DFT results

Task: estimate the r2SCAN result for Ta<sub>2</sub>NiAl (P4mm).
Answer: unscreened Drude plasma frequency ħω_p 4.55 eV, unscreened plasma energy (minimum over polarisation directions) 3.89 eV, lowest-energy plasmon 20.31 eV, solar-weighted absorptance of an optically thick sample 40 %, luminous transmittance of a 10 nm thick film 22 % and energy width ΔE of the hyperbolic window 0.00 eV

Q: What does r2SCAN give for CaZn3Ga2 (C2/m)?
A: The unscreened Drude plasma frequency ħω_p is 4.74 eV, the unscreened plasma energy (minimum over polarisation directions) is 3.29 eV, the lowest-energy plasmon is 12.66 eV, the negative of the ratio of the real to the imaginary part of the permittivity at 633 nm is 0.11, the solar-weighted absorptance of an optically thick sample is 36 % and the luminous transmittance of a 10 nm thick film is 18 %.

Task: estimate the r2SCAN result for Ti3BiH (Pm-3m).
Answer: unscreened Drude plasma frequency ħω_p 2.49 eV, lowest-energy plasmon 18.05 eV, solar-weighted absorptance of an optically thick sample 45 %, luminous transmittance of a 10 nm thick film 25 % and ⟨ε<sub>2</sub>^inter⟩ (800–2500 nm) 36

Task: estimate the r2SCAN result for CaCo2Ga (P63/mmc).
Answer: unscreened Drude plasma frequency ħω_p 4.76 eV, unscreened plasma energy (minimum over polarisation directions) 1.06 eV, lowest-energy plasmon 12.73 eV, negative of the ratio of the real to the imaginary part of the permittivity at 633 nm 0.23, solar-weighted absorptance of an optically thick sample 45 % and luminous transmittance of a 10 nm thick film 35 %

Task: estimate the r2SCAN+rVV10 result for In<sub>15</sub>GaBi<sub>4</sub> (P4/mmm).
Answer: unscreened Drude plasma frequency ħω_p 6.50 eV, lowest-energy plasmon 11.30 eV, negative of the ratio of the real to the imaginary part of the permittivity at 633 nm 1.2, solar-weighted absorptance of an optically thick sample 15 %, luminous transmittance of a 10 nm thick film 12 % and energy width ΔE of the hyperbolic window 0.00 eV

Task: estimate the r2SCAN result for Sr<sub>5</sub>Zn<sub>5</sub>Ga<sub>2</sub> (C2/m).
Answer: unscreened Drude plasma frequency ħω_p 3.19 eV, unscreened plasma energy (minimum over polarisation directions) 3.09 eV, lowest-energy plasmon 10.60 eV, negative of the ratio of the real to the imaginary part of the permittivity at 633 nm 0.80, solar-weighted absorptance of an optically thick sample 38 % and luminous transmittance of a 10 nm thick film 44 %

Task: estimate the r2SCAN result for In<sub>3</sub>Ga<sub>7</sub>Sn<sub>2</sub> (P2/m).
Answer: unscreened Drude plasma frequency ħω_p 7.28 eV, unscreened plasma energy (minimum over polarisation directions) 6.95 eV, lowest-energy plasmon 12.81 eV, negative of the ratio of the real to the imaginary part of the permittivity at 633 nm 1.4, solar-weighted absorptance of an optically thick sample 15 % and luminous transmittance of a 10 nm thick film 13 %

Q: What does r2SCAN give for Sr<sub>2</sub>Mg<sub>5</sub>Al<sub>5</sub> (Pmmm)?
A: The unscreened Drude plasma frequency ħω_p is 5.00 eV, the unscreened plasma energy (minimum over polarisation directions) is 4.10 eV, the lowest-energy plasmon is 11.76 eV, the negative of the ratio of the real to the imaginary part of the permittivity at 633 nm is 0.41, the solar-weighted absorptance of an optically thick sample is 31 % and the luminous transmittance of a 10 nm thick film is 18 %.

Q: What does r2SCAN give for Zn5Ga7 (C2/m)?
A: The unscreened Drude plasma frequency ħω_p is 7.16 eV, the unscreened plasma energy (minimum over polarisation directions) is 5.40 eV, the lowest-energy plasmon is 13.26 eV, the negative of the ratio of the real to the imaginary part of the permittivity at 633 nm is 1.2, the solar-weighted absorptance of an optically thick sample is 16 % and the luminous transmittance of a 10 nm thick film is 10 %.

Task: estimate the r2SCAN result for YSc3Au4 (R-3m).
Answer: unscreened Drude plasma frequency ħω_p 4.19 eV, unscreened plasma energy (minimum over polarisation directions) 4.10 eV, lowest-energy plasmon 11.96 eV, negative of the ratio of the real to the imaginary part of the permittivity at 633 nm 0.54, solar-weighted absorptance of an optically thick sample 41 % and luminous transmittance of a 10 nm thick film 56 %

Task: estimate the r2SCAN result for Mg2IrCu3 (R-3m).
Answer: unscreened Drude plasma frequency ħω_p 4.69 eV, unscreened plasma energy (minimum over polarisation directions) 4.37 eV, lowest-energy plasmon 12.10 eV, negative of the ratio of the real to the imaginary part of the permittivity at 633 nm 0.15, solar-weighted absorptance of an optically thick sample 37 % and luminous transmittance of a 10 nm thick film 20 %

Task: estimate the r2SCAN result for Y4PtIn3 (P4/mmm).
Answer: unscreened Drude plasma frequency ħω_p 3.94 eV, unscreened plasma energy (minimum over polarisation directions) 3.11 eV, lowest-energy plasmon 12.07 eV, solar-weighted absorptance of an optically thick sample 42 %, luminous transmittance of a 10 nm thick film 24 % and energy width ΔE of the hyperbolic window 0.00 eV

Task: estimate the r2SCAN+rVV10 result for SrPdBi (Pnma).
Answer: unscreened Drude plasma frequency ħω_p 3.22 eV, unscreened plasma energy (minimum over polarisation directions) 2.56 eV, lowest-energy plasmon 11.96 eV, solar-weighted absorptance of an optically thick sample 56 %, luminous transmittance of a 10 nm thick film 40 % and energy width ΔE of the hyperbolic window 0.00 eV

Q: What does r2SCAN give for Ca<sub>6</sub>Ir<sub>7</sub>Al<sub>16</sub> (Fm-3m)?
A: The unscreened Drude plasma frequency ħω_p is 2.33 eV, the lowest-energy plasmon is 16.73 eV, the negative of the ratio of the real to the imaginary part of the permittivity at 633 nm is 0.26, the solar-weighted absorptance of an optically thick sample is 46 %, the luminous transmittance of a 10 nm thick film is 39 % and the ⟨ε<sub>2</sub>^inter⟩ (800–2500 nm) is 35.

Task: estimate the r2SCAN result for Ca2MgIn3 (Fmmm).
Answer: unscreened Drude plasma frequency ħω_p 3.72 eV, unscreened plasma energy (minimum over polarisation directions) 2.99 eV, lowest-energy plasmon 11.31 eV, negative of the ratio of the real to the imaginary part of the permittivity at 633 nm 0.42, solar-weighted absorptance of an optically thick sample 36 % and luminous transmittance of a 10 nm thick film 25 %

Task: estimate the r2SCAN result for CrFe<sub>4</sub> (Fmmm).
Answer: unscreened Drude plasma frequency ħω_p 5.25 eV, unscreened plasma energy (minimum over polarisation directions) 4.39 eV, lowest-energy plasmon 7.29 eV, negative of the ratio of the real to the imaginary part of the permittivity at 633 nm 0.06, solar-weighted absorptance of an optically thick sample 37 % and luminous transmittance of a 10 nm thick film 18 %